the gas-phase reaction ReO3(OiPr) → ReO3 + OiPr | a collision-limit estimate on ωB97M-V//PBE0-D3(BJ) (remark: not checked against measurements) | log10 of an upper bound on the high-pressure rate constant in s⁻¹ at 200 °C -24.9 | log10 of an upper bound on the high-pressure rate constant in s⁻¹ at 300 °C -17.2 | log10 of an upper bound on the high-pressure rate constant in s⁻¹ at 400 °C -11.7